Calculated properties

When an O atom (bonded to 4 In; 2.97 Å from the defect) at interstitial H (charge -1; as a hydroxyl; nearest metals In at 2.3 Å, In at 2.7 Å, In at 2.7 Å, In at 2.8 Å and In at 3.1 Å) in amorphous In2O3 is calculated with HSE06 on r2SCAN geometries (remark: such values missed their lab check; a learned potential made the glass; it may ionize in a larger cell; metals trap two of the electrons, and in HSE06 such forms are almost never as stable as charge +1; includes a lasting rearrangement of the glass), the quadrupole coupling C_Q of ¹⁷O is -1.44 MHz.